formula	space group	system	functional	remark	result
Al0.25Ga0.75N coherently grown on (0001)-oriented GaN	-	added O atom (bonded to 4 Ga at 2.03 to 2.06 Å; 1.6 Å into the GaN from the interface at the Ga face (0001) of GaN) at an N vacancy with added O (charge +1; 1.6 Å into the GaN from the interface at the Ga face (0001) of GaN) in a stack	r²SCAN ΔSCF on HSE06 geometries	atoms' shifts narrowly missed their lab check; one small model of the interface; the alloy is an ordered stand-in	O 1s BE referenced to the GaN VBM (calibrated to a single experimental peak) 530.82 eV
SiH2CH3 adsorbed on the CH2CHCH2-precovered (3.4 nm⁻²), Co/Si-terminated CoSi(100) surface	-	1.17 nm² of surface per periodic cell	rev-vdW-DF2	the layer rearranges into a higher form than its reference, and a lower one may exist	Bader charge on the adsorbate (net) -0.06 e; adsorption-induced work function change 0.00 eV; highest unscaled harmonic adsorbate frequency ω_max 3039 cm^-1
the gas-phase dissociative ionization e⁻ + GeMe3(NCO) → GeMe3 + NCO⁺ + 2 e⁻	-	-	CCSD(T)//ωB97X-D3(BJ)	not checked against measurements	0 K thermochemical threshold energy 16.30 eV
bare Ru(0001)	-	band of the symmetric C-H stretch of CH3 bonded to Pt (3 modes per cell) at the reacting site after the step Pt(MeCp)Me3 → C9H15Pt* + H* (Pt(MeCp)Me3 dissociates at a C-H bond of the ring's methyl), 1.0 nm² cell	r²SCAN+rVV10	such values missed their lab check in r2SCAN+rVV10; the product may have lower forms	intensity-weighted mean harmonic frequency 3008 cm^-1; anharmonic frequency (Morse estimate) 2878 cm^-1; ω_harm (D in place of H) 2151 cm^-1
reaction of 1,3-cyclohexadiene (chd*) to cyclo[CH2CHCHCHCHCH]* + H* on O-covered Mo(110) with 10.7 O per nm²	-	1.12 nm² cell, chd: 1,3-cyclohexadiene	optB88-vdW//rev-vdW-DF2	the same calculation in rev-vdW-DF2 missed its lab check on clean surfaces' barriers; the layer rearranges into a higher form than its reference, and a lower one may exist; the layer has a lower arrangement that the search missed	activation barrier relative to the adsorbed reactant 0.40 eV
amorphous Ga2O3	-	O atom (bonded to 3 Ga; to 4 Ga without the defect; 1.97 Å from the defect) at an O vacancy (charge +2; the missing O was bonded to 3 Ga; nearest metals Ga at 1.9 Å, Ga at 1.9 Å, Ga at 2.0 Å, Ga at 3.1 Å and Ga at 3.2 Å)	DFT-r2SCAN	such values missed their lab check; a learned potential made the glass; the sign means little, as η is near 1	¹⁷O quadrupole coupling C_Q (eQV_zz/h) 3.02 MHz; electric field gradient asymmetry parameter 0.93
TiC	Fm-3m, no. 225	vacancy-assisted Bi migration, substitutional on the C site, paired with V_C	DFT-r2SCAN	not checked against measurements	solute–vacancy binding energy (positive = attractive) 0.16 eV
isolated slab with 8 metal-atom layers built from bulk ferroelectric Pca21 Hf0.5Zr0.5O2 in the (101) orientation	-	polarization along c, alternating Hf and Zr planes, 1 O per 37 Å² cell on each surface replaced by 2 Cl each	r²SCAN+rVV10	the same calculation in HSE06 missed its lab check; it may have no barrier to the lower form; only metastable; the k-mesh can miss a band edge	ionisation energy I from bulk Ev at the surface with positive bound charge 7.73 eV; bulk-referenced ionization potential of the negatively polarized surface 9.53 eV
layered hexagonal phase of AlN containing magnesium at 25% and germanium at 25% of the cation sites, constrained to stay flat	-	zero pressure, one Al24Mg12Ge12N48 SQS	r²SCAN+rVV10	not checked against measurements	E − Ewz 265.2 meV per formula unit
Si28B6P4O75 model of BPSG with three B and two P for every 14 Si	-	reaction B-O + H2S → B-SH + H-O of one molecule with one B-O bond, one reaction site chosen for a low transition state: 1.37 Å bond, attacked B 3-fold coordinated by O, leaving O linked to 1 B and 1 Si at 118° from the bond	PBE0-D3(BJ) on r²SCAN+rVV10 geometries	not checked against measurements; the glass is a bond-switching model	E(pre-reaction complex) − E(empty glass) − E(free molecule) -0.50 eV
Ca5Hf4O13	Cmc21	-	HSE06 on r²SCAN+rVV10 geometries	-	computed bandgap 6.2 eV
amorphous In-Zn mixed oxide with a molar In-to-Zn ratio of 1:1	-	O atom (bonded to 3 In and 2 Zn; 3.32 Å from the defect) at an O vacancy (charge 0; the missing O was bonded to 3 In; nearest metals In at 2.0 Å, In at 2.3 Å, In at 2.6 Å, Zn at 3.2 Å and Zn at 3.3 Å)	DFT-r2SCAN	such values missed their lab check; a learned potential made the glass; it may ionize in a larger cell; the sign means little, as η is near 1	¹⁷O quadrupole coupling C_Q (eQV_zz/h) 0.81 MHz; electric field gradient asymmetry parameter 0.94
a shorted capacitor of polar (Pca21) Hf0.5Zr0.5O2 (001) between W(110) electrodes	-	8 cation planes thick, ordered alloy, bcc W strained to fit the film, single domain, polarization counted from cubic fluorite, with Ga in place of all the outermost cations and 1/2 O removed for each outermost cation at its top interface, polarized away from the top interface	PBEsol on r²SCAN+rVV10 geometries	not checked against measurements; an interface reacted	shift in the top-electrode electron injection barrier, referenced to the stoichiometric interface 1.26 eV
Ge4SeS3	P-1, no. 2	Ni substitutional on Ge, ordered alloy, 3-fold S-coordinated 2i site, mean neighbor distance 2.44 Å, growth limit where the defect forms most readily, μ − μ(element) = -0.74 eV for Ni and 0 eV for Ge	r²SCAN+rVV10 with HSE06 band edges	not checked against measurements	E_f(q = 0, EF = E_VBM) 1.27 eV; E_f(q = -1, EF = E_VBM) 1.84 eV; E_f(q = -2, EF = E_VBM) 3.09 eV; formation energy with the Fermi level at midgap 1.03 eV
HfF4(-111) facet	-	reaction Hf* + 4 F* + 2 SiCl4(g) → Hf vacancy + HfF2Cl2(g) + 2 SiFCl3(g) at a top Hf atom (originally bonded to 6 F), simulation cell with a 1.78 nm² cross-section parallel to the surface	r²SCAN+rVV10	this method missed its lab check on which materials etch	overall reaction energy per atom removed 2.24 eV
(-111) twin boundary in monoclinic HfO2 with Y substituted on a Hf site	-	solute on the Hf sublattice 1.8 Å from the boundary plane, charge state -1, coverage one atom per 1.32 nm²	DFT-r2SCAN	not checked against measurements; no finite-size charge correction; the two grains differ in potential	segregation energy E_seg (zero: solute substituting in bulk HfO2, negative: bound) -0.28 eV